## gaseous V(vinyl)4, name: tetravinylvanadium
ωB97M-V//ωB97X-D3(BJ) results
remark: not checked against measurements
vertical ionization energy: 7.42 eV
adiabatic ionization potential with rearrangement of the cation: 4.67 eV
electron affinity (vertical): 1.75 eV
electron affinity (adiabatic): 2.25 eV
first VDE of the corresponding monoanion: 2.56 eV

## gaseous SiCl(OMe)3, name: chlorotrimethoxysilane
CCSD(T)//ωB97X-D3(BJ) results
remark: not checked against measurements
vertical ionization energy: 11.08 eV
IP_ad: 10.14 eV

## gaseous SbCl3(thf), name: trichloro(tetrahydrofuran)antimony
PBE0-D3(BJ)//ωB97X-D3(BJ) results
remark: not checked against measurements
vertical ionization energy: 9.56 eV
IP_ad: 8.95 eV
electron affinity (vertical): 0.21 eV
AEA to a weakly bound anionic complex of fragments: 1.74 eV
vertical photodetachment energy of the anion (loosely associated fragments): 3.67 eV

## gaseous CrCp(OH), name: (cyclopentadienyl)(hydroxo)chromium
CCSD(T)//ωB97X-D3(BJ) results
remark: not checked against measurements
vertical ionization energy: 6.93 eV
IP_ad: 6.41 eV
electron affinity (adiabatic): 0.53 eV
first VDE of the corresponding monoanion: 1.23 eV

## gaseous VH(vinyl)3, name: hydridotrivinylvanadium
PBE0-D3(BJ)//ωB97X-D3(BJ) results
remark: not checked against measurements
vertical ionization energy: 7.06 eV
adiabatic ionization potential with rearrangement of the cation: 3.93 eV
electron affinity (vertical): 0.65 eV
adiabatic electron affinity (anion optimises to a rearranged structure): 1.98 eV
vertical detachment energy of the rearranged negative ion: 2.46 eV

## gaseous Te(NH2)(OtBu), name: amido(tert-butoxo)tellurium
B2GP-PLYP-D3(BJ)//ωB97X-D3(BJ) results
remark: not checked against measurements
vertical ionization energy: 7.91 eV
IP_ad: 7.51 eV
electron affinity (adiabatic): 0.66 eV
first VDE of the corresponding monoanion: 2.28 eV

## gaseous Fe(OAc)3, name: tris(acetato)iron
PBE0-D3(BJ)//ωB97X-D3(BJ) results
remark: not checked against measurements
vertical ionization energy: 9.62 eV
IP_ad: 9.12 eV
electron affinity (vertical): 1.75 eV
electron affinity (adiabatic): 2.41 eV
first VDE of the corresponding monoanion: 3.12 eV

## gaseous TaCl5(AsH3), name: (arsine)pentachlorotantalum
CCSD(T)//ωB97X-D3(BJ) results
remark: not checked against measurements
vertical ionization energy: 10.45 eV
electron affinity (vertical): 2.09 eV
electron affinity (adiabatic): 2.44 eV
first VDE of the corresponding monoanion: 2.73 eV